Calculated properties

one-shot HSE06 on r²SCAN+rVV10 orbitals and geometries run on slab model of the orthorhombic Pca21 ZrO2 (111) surface (free-standing, 5 cation layers), polar axis ∥ c, double-sided H2O adsorption at 4 per 46 Å² per face (remark: not checked against measurements; some molecules are loosely bound and turn easily; sensitive to the arrangement of H; the k-mesh can miss a band edge) finished: electron affinity (from the bulk band edge, polarization's positive face) = 0.32 eV, electron affinity (from the bulk band edge, polarization's negative face) = 3.40 eV
one-shot HSE06 on r²SCAN+rVV10 orbitals and geometries run on isolated slab with 5 metal-atom layers built from bulk antipolar Pbca HfO2 in the (010) orientation, indices defined for lattice constants 10.0, 5.2, 5.0 Å, nothing adsorbed (remark: not checked against measurements; the k-mesh can miss a band edge) finished: electron affinity (from the bulk band edge, mean of both faces) = 3.87 eV
one-shot HSE06 on r²SCAN+rVV10 orbitals and geometries run on slab model of the orthorhombic Pca21 Hf0.5Zr0.5O2 (111) surface (free-standing, 6 cation layers), polarization along the c axis, alternating Hf/Zr layers, bare surfaces (remark: not checked against measurements; the k-mesh can miss a band edge) finished: electron affinity (from the bulk band edge, polarization's positive face) = 1.12 eV, electron affinity (from the bulk band edge, polarization's negative face) = 3.43 eV